Computed values

## monoclinic hafnium dioxide, substitutional La impurity at the Hf site neighboring a substitutional C impurity at the O site, charge -2, spin 1/2, on the O site with 4 Hf at a mean 2.20 Å, about C1 symmetry, nucleus: O with 3 Hf at 2.03 to 2.10 Å, 2.84 Å from the atom with the most spin
hybrid DFT (HSE06) results
isotropic ¹⁷O hyperfine coupling a: -6.06 MHz
axial ¹⁷O hyperfine coupling b (A∥ = a + 2b): -2.08 MHz
quadrupole coupling eQVzz/h of ¹⁷O: -0.75 MHz
field-gradient asymmetry η: 0.70
net spin on the atom (in its Voronoi cell): 0.015 electrons
net s spin on the atom (in its PAW sphere): 0.001 electrons

## HZO (Pc), vacant Hf site neighboring a substitutional W impurity at the Hf site, polar orthorhombic phase, Hf and Zr in alternate (001) planes, charge -3, spin 1/2, about C1 symmetry, nucleus: O with 1 W at 1.82 Å and 1 Zr at 2.13 Å, 1.82 Å from the atom with the most spin
PBEsol on HSE06 geometries results
isotropic ¹⁷O hyperfine coupling a: 1.57 MHz
axial ¹⁷O hyperfine coupling b (A∥ = a + 2b): -11.2 MHz
quadrupole coupling eQVzz/h of ¹⁷O: 2.57 MHz
net spin on the atom (in its Voronoi cell): 0.071 electrons

## rutile SnO2 (P42/mnm), Ni on Sn's site, charge -1, spin 3/2, about D2h symmetry, nucleus: O with 3 Sn at 2.06 to 2.07 Å, 4.65 Å from the atom with the most spin, mean of 2 alike
PBEsol on HSE06 geometries results
remark: the ground state is unsure
isotropic ¹⁷O hyperfine coupling a: -3.79 MHz
axial ¹⁷O hyperfine coupling b (A∥ = a + 2b): -0.65 MHz
quadrupole coupling eQVzz/h of ¹⁷O: 6.52 MHz
net spin on the atom (in its Voronoi cell): 0.013 electrons

## HfSiO4 (I41/amd), Y on Hf's site next to Y on Hf's site, charge 0, spin 1, about C2h symmetry, nucleus: O with 1 Si at 1.62 Å, 1 Hf at 2.10 Å and 1 Y at 2.33 Å, 2.88 Å from the atom with the most spin, mean of 4 alike
DD-PBE0 on HSE06 geometries results
isotropic ¹⁷O hyperfine coupling a: -1.03 MHz
axial ¹⁷O hyperfine coupling b (A∥ = a + 2b): -1.51 MHz
quadrupole coupling eQVzz/h of ¹⁷O: -3.35 MHz
net spin on the atom (in its Voronoi cell): 0.015 electrons

## periclase (magnesia), substitutional S impurity at the O site, charge +1, spin 1/2, about D2h symmetry, nucleus: O with 6 Mg at 2.10 to 2.14 Å, 3.0 Å from the atom with the most spin, mean of 8 alike
hybrid DFT (HSE06) results
isotropic ¹⁷O hyperfine coupling a: -1.60 MHz
axial ¹⁷O hyperfine coupling b (A∥ = a + 2b): -3.40 MHz
quadrupole coupling eQVzz/h of ¹⁷O: -0.56 MHz
field-gradient asymmetry η: 0.54
net spin on the atom (in its Voronoi cell): 0.018 electrons
net p spin on the atom (in its PAW sphere): 0.017 electrons

## low quartz (silicon dioxide), substitutional Mg impurity at the Si site neighboring a substitutional Ge impurity at the Si site, charge -1, spin 1/2, about C1 symmetry, nucleus: O with 1 Si at 1.61 Å and 1 Mg at 1.92 Å, 2.57 Å from the atom with the most spin
r2SCAN on HSE06 geometries results
remark: HSE06, which gave the structure, may spread the hole too far; in a test radical the isotropic part was over 25% off the all-electron value
isotropic ¹⁷O hyperfine coupling a: -55.9 MHz
axial ¹⁷O hyperfine coupling b (A∥ = a + 2b): -60.1 MHz

## monoclinic zirconium oxide, H interstitial neighboring a substitutional Nb impurity at the Zr site, charge +1, spin 1/2, about C1 symmetry, nucleus: O with 1 H at 1.93 Å, 1 Nb at 2.05 Å and 2 Zr at 2.10 to 2.16 Å, 2.05 Å from the atom with the most spin
r2SCAN on HSE06 geometries results
remark: in a test radical the isotropic part was over 25% off the all-electron value
isotropic ¹⁷O hyperfine coupling a: -0.94 MHz
axial ¹⁷O hyperfine coupling b (A∥ = a + 2b): -3.34 MHz

## alpha-aluminium oxide (R-3c), substitutional Tc impurity at the Al site, charge +2, spin 1, about C1 symmetry, nucleus: O with 1 Tc at 1.87 Å and 3 Al at 1.91 to 2.11 Å, 1.87 Å from the atom with the most spin
r2SCAN on HSE06 geometries results
remark: in a test radical the isotropic part was over 25% off the all-electron value
isotropic ¹⁷O hyperfine coupling a: -4.34 MHz
axial ¹⁷O hyperfine coupling b (A∥ = a + 2b): -7.26 MHz

## hexagonal lanthanum(III) oxide, substitutional Si impurity at the La site neighboring a substitutional N impurity at the O site, charge +1, spin 1/2, on the O site with 6 La at a mean 2.73 Å, about Cs symmetry, nucleus: O with 4 La at 2.35 to 2.49 Å, 4.73 Å from the atom with the most spin
DD-PBE0 on HSE06 geometries results
remark: this charge is never the stable one
isotropic ¹⁷O hyperfine coupling a: -9.09 MHz
axial ¹⁷O hyperfine coupling b (A∥ = a + 2b): -3.17 MHz
quadrupole coupling eQVzz/h of ¹⁷O: -0.75 MHz
net spin on the atom (in its Voronoi cell): 0.019 electrons

## rutile germanium oxide (P4_2/mnm), substitutional Si impurity at the Ge site neighboring a substitutional Ga impurity at the Ge site, charge 0, spin 1/2, about Cs symmetry, nucleus: O with 1 Si at 1.83 Å and 2 Ge at 1.92 Å, 2.51 Å from the atom with the most spin, mean of 2 alike
r2SCAN on HSE06 geometries results
remark: in a test radical the isotropic part was over 25% off the all-electron value
isotropic ¹⁷O hyperfine coupling a: -10.1 MHz
axial ¹⁷O hyperfine coupling b (A∥ = a + 2b): -11.8 MHz

## rutile (titania), substitutional Mo impurity at the Ti site, charge 0, spin 1, about C2h symmetry, nucleus: O with 2 Ti at 1.89 to 1.95 Å and 1 Mo at 2.05 Å, 2.05 Å from the atom with the most spin, mean of 2 alike
r2SCAN on HSE06 geometries results
remark: in a test radical the isotropic part was over 25% off the all-electron value
isotropic ¹⁷O hyperfine coupling a: -1.36 MHz
axial ¹⁷O hyperfine coupling b (A∥ = a + 2b): 1.75 MHz

## C-type yttrium(III) oxide, substitutional Sb impurity at the Y site, charge -3, spin 1/2, on the Y site with 6 O at a mean 2.28 Å, about C2 symmetry, nucleus: O with 4 Y at 2.19 to 2.33 Å, 3.73 Å from the atom with the most spin, mean of 2 alike
DD-PBE0 on HSE06 geometries results
remark: this charge is never the stable one
isotropic ¹⁷O hyperfine coupling a: -15.7 MHz
axial ¹⁷O hyperfine coupling b (A∥ = a + 2b): -4.06 MHz
quadrupole coupling eQVzz/h of ¹⁷O: -0.57 MHz
net spin on the atom (in its Voronoi cell): 0.048 electrons

## wurtzite aluminum nitride (P6_3mc), substitutional Si impurity at the Al site neighboring a substitutional O impurity at the N site, charge +1, spin 1/2, about Cs symmetry, nucleus: O with 3 Al at 1.82 Å, part of the defect, 2.6 Å from the atom with the most spin
PBEsol on HSE06 geometries results
remark: this charge is never the stable one
isotropic ¹⁷O hyperfine coupling a: -149 MHz
axial ¹⁷O hyperfine coupling b (A∥ = a + 2b): -18.9 MHz
quadrupole coupling eQVzz/h of ¹⁷O: 2.62 MHz
net spin on the atom (in its Voronoi cell): 0.157 electrons

## B4 zinc(II) oxide, vacant Zn site neighboring a substitutional S impurity at the O site, charge -1, spin 1/2, about Cs symmetry, nucleus: O with 3 Zn at 1.89 to 1.90 Å, 3.01 Å from the atom with the most spin, mean of 2 alike
PBEsol on HSE06 geometries results
remark: this charge is never the stable one
isotropic ¹⁷O hyperfine coupling a: -14.8 MHz
axial ¹⁷O hyperfine coupling b (A∥ = a + 2b): -16.2 MHz
quadrupole coupling eQVzz/h of ¹⁷O: 2.68 MHz
net spin on the atom (in its Voronoi cell): 0.106 electrons

## disilicon dinitride oxide (Cmc2_1), antisite O on the N sublattice neighboring a substitutional F impurity at the O site, charge +1, spin 1/2, about C1 symmetry, nucleus: O with 2 Si at 1.60 to 1.63 Å, 3.78 Å from the atom with the most spin
r2SCAN on HSE06 geometries results
remark: this charge is never the stable one; in a test radical the isotropic part was over 25% off the all-electron value
isotropic ¹⁷O hyperfine coupling a: -6.28 MHz
axial ¹⁷O hyperfine coupling b (A∥ = a + 2b): -0.56 MHz

## zircon (ZrSiO4), substitutional La impurity at the Zr site, charge +1, spin 1, about C1 symmetry, nucleus: O with 1 Si at 1.60 Å, 1 Zr at 2.14 Å and 1 La at 2.44 Å, 2.43 Å from the atom with the most spin
hybrid DFT (HSE06) results
remark: the defect's images may have set the spin's place
isotropic ¹⁷O hyperfine coupling a: -2.56 MHz
axial ¹⁷O hyperfine coupling b (A∥ = a + 2b): -7.35 MHz
quadrupole coupling eQVzz/h of ¹⁷O: 3.47 MHz
field-gradient asymmetry η: 0.61
net spin on the atom (in its Voronoi cell): 0.080 electrons
net s spin on the atom (in its PAW sphere): 0.001 electrons